First-principles data

Within LAK on r2SCAN+rVV10 geometries, 2H-MoSe2 (space group P63/mmc) with Ta replacing 4.17% of the Mo atoms (6.7×10²⁰ cm⁻³) (ordered uncharged dopants in a bulk layered crystal, r2SCAN+rVV10-optimized lattice of the undoped material, spin-orbit effects ignored) (remark: not checked against measurements) is found to have an energy of the conduction valley at 0.25 of the way from K to H relative to the band edge (undoped host) of 0.172 eV, a change on doping in the energy of the conduction valley at 0.25 of the way from K to H relative to the band edge of 0.012 eV, a depth of the valence valley at K below the valence band edge (undoped host) of 0.315 eV and a change on doping in the depth of the valence valley at K below the valence band edge of -0.066 eV.
Within LAK on r2SCAN+rVV10 geometries, 2H-WS2 (space group P63/mmc) with P replacing 1.56% of the S atoms (5.7×10²⁰ cm⁻³) (ordered uncharged dopants in a bulk layered crystal, r2SCAN+rVV10-optimized lattice of the undoped material, spin-orbit effects ignored) (remark: not checked against measurements) is found to have an energy of the conduction valley at 0.25 of the way from K to H relative to the band edge (undoped host) of 0.163 eV and a change on doping in the energy of the conduction valley at 0.25 of the way from K to H relative to the band edge of 0.001 eV.
2H-WS2 (space group P63/mmc) with Br replacing 2.08% of the S atoms (7.7×10²⁰ cm⁻³) (ordered uncharged dopants in a bulk layered crystal, r2SCAN+rVV10-optimized lattice of the undoped material, spin-orbit effects ignored) was studied in TASK on r2SCAN+rVV10 geometries (remark: not checked against measurements; its carriers are neither clearly free nor bound), where its energy of the conduction valley at 0.25 of the way from K to H relative to the band edge (undoped host) equals 0.022 eV.
2H-MoSe2 (P63/mmc) with Cl on 2.08% of the Se sites (6.7×10²⁰ cm⁻³) (bulk layered crystal, periodic array of neutral dopants, at the undoped r2SCAN+rVV10 lattice, no spin-orbit coupling) was studied in HSE06 on r2SCAN+rVV10 geometries (remark: not checked against measurements; its carriers are neither clearly free nor bound), where its energy of the conduction valley at 0.25 of the way from K to H relative to the band edge (undoped host) equals 0.170 eV, its depth of the valence valley at K below the valence band edge (undoped host) equals 0.272 eV and its change on doping in the depth of the valence valley at K below the valence band edge equals -0.010 eV.
Within LAK on r2SCAN+rVV10 geometries, 2H-MoSe2 (space group P63/mmc) with Br replacing 1.56% of the Se atoms (5.0×10²⁰ cm⁻³) (ordered uncharged dopants in a bulk layered crystal, r2SCAN+rVV10-optimized lattice of the undoped material, spin-orbit effects ignored) (remark: not checked against measurements) is found to have an energy of the conduction valley at 0.25 of the way from K to H relative to the band edge (undoped host) of 0.172 eV, a change on doping in the energy of the conduction valley at 0.25 of the way from K to H relative to the band edge of 0.085 eV, a depth of the valence valley at K below the valence band edge (undoped host) of 0.315 eV and a change on doping in the depth of the valence valley at K below the valence band edge of -0.010 eV.
Within TASK on r2SCAN+rVV10 geometries, 2H-WS2 (space group P63/mmc) with Ta replacing 4.17% of the W atoms (7.7×10²⁰ cm⁻³) (ordered uncharged dopants in a bulk layered crystal, r2SCAN+rVV10-optimized lattice of the undoped material, spin-orbit effects ignored) (remark: not checked against measurements) is found to have an energy of the conduction valley at 0.25 of the way from K to H relative to the band edge (undoped host) of 0.022 eV and a change on doping in the energy of the conduction valley at 0.25 of the way from K to H relative to the band edge of 0.036 eV.
2H-WSe2 (P63/mmc) with As on 2.08% of the Se sites (6.7×10²⁰ cm⁻³) (bulk layered crystal, periodic array of neutral dopants, at the undoped r2SCAN+rVV10 lattice, no spin-orbit coupling) was studied in HSE06 on r2SCAN+rVV10 geometries (remark: not checked against measurements), where its energy of the conduction valley at 0.25 of the way from K to H relative to the band edge (undoped host) equals 0.256 eV, its change on doping in the energy of the conduction valley at 0.25 of the way from K to H relative to the band edge equals -0.010 eV, its depth of the valence valley at K below the valence band edge (undoped host) equals 0.190 eV and its change on doping in the depth of the valence valley at K below the valence band edge equals 0.015 eV.
hexagonal WSe2 (2H, P63/mmc) with 6.25% As occupancy of the Se site (2.0×10²¹ As atoms/cm³) (ordered uncharged dopants in a bulk layered crystal, r2SCAN+rVV10-optimized lattice of the undoped material, spin-orbit effects ignored) was studied in r2SCAN on r2SCAN+rVV10 geometries (remark: not checked against measurements), where its energy of the conduction valley at 0.25 of the way from K to H relative to the band edge (undoped host) equals 0.255 eV, its change on doping in the energy of the conduction valley at 0.25 of the way from K to H relative to the band edge equals -0.012 eV, its depth of the valence valley at K below the valence band edge (undoped host) equals 0.225 eV and its change on doping in the depth of the valence valley at K below the valence band edge equals 0.110 eV.
2H-MoSe2 (space group P63/mmc) with As replacing 2.08% of the Se atoms (6.7×10²⁰ cm⁻³) (ordered uncharged dopants in a bulk layered crystal, r2SCAN+rVV10-optimized lattice of the undoped material, spin-orbit effects ignored) was studied in LAK on r2SCAN+rVV10 geometries (remark: not checked against measurements), where its energy of the conduction valley at 0.25 of the way from K to H relative to the band edge (undoped host) equals 0.172 eV, its change on doping in the energy of the conduction valley at 0.25 of the way from K to H relative to the band edge equals -0.002 eV, its depth of the valence valley at K below the valence band edge (undoped host) equals 0.315 eV and its change on doping in the depth of the valence valley at K below the valence band edge equals -0.019 eV.
hexagonal WS2 (2H, P63/mmc) with 6.25% Br occupancy of the S site (2.3×10²¹ Br atoms/cm³) (ordered uncharged dopants in a bulk layered crystal, r2SCAN+rVV10-optimized lattice of the undoped material, spin-orbit effects ignored) was studied in TASK on r2SCAN+rVV10 geometries (remark: not checked against measurements; its carriers are neither clearly free nor bound), where its energy of the conduction valley at 0.25 of the way from K to H relative to the band edge (undoped host) equals 0.022 eV.
2H-WSe2 (space group P63/mmc) with Ta replacing 2% of the W atoms (3.2×10²⁰ cm⁻³) (ordered uncharged dopants in a bulk layered crystal, r2SCAN+rVV10-optimized lattice of the undoped material, spin-orbit effects ignored) was studied in LAK on r2SCAN+rVV10 geometries (remark: not checked against measurements), where its energy of the conduction valley at 0.25 of the way from K to H relative to the band edge (undoped host) equals 0.260 eV, its change on doping in the energy of the conduction valley at 0.25 of the way from K to H relative to the band edge equals -0.002 eV, its depth of the valence valley at K below the valence band edge (undoped host) equals 0.223 eV and its change on doping in the depth of the valence valley at K below the valence band edge equals -0.019 eV.
Within r2SCAN on r2SCAN+rVV10 geometries, 2H-MoSe2 (P63/mmc) with As on 1.56% of the Se sites (5.0×10²⁰ cm⁻³) (bulk layered crystal, periodic array of neutral dopants, at the undoped r2SCAN+rVV10 lattice, no spin-orbit coupling) (remark: not checked against measurements) is found to have an energy of the conduction valley at 0.25 of the way from K to H relative to the band edge (undoped host) of 0.179 eV, a change on doping in the energy of the conduction valley at 0.25 of the way from K to H relative to the band edge of -0.004 eV, a depth of the valence valley at K below the valence band edge (undoped host) of 0.323 eV and a change on doping in the depth of the valence valley at K below the valence band edge of -0.028 eV.
hexagonal WS2 (2H, P63/mmc) with 12.5% V occupancy of the W site (2.3×10²¹ V atoms/cm³) (ordered uncharged dopants in a bulk layered crystal, r2SCAN+rVV10-optimized lattice of the undoped material, spin-orbit effects ignored) was studied in r2SCAN on r2SCAN+rVV10 geometries (remark: not checked against measurements), where its energy of the conduction valley at 0.25 of the way from K to H relative to the band edge (undoped host) equals 0.168 eV and its change on doping in the energy of the conduction valley at 0.25 of the way from K to H relative to the band edge equals -0.117 eV.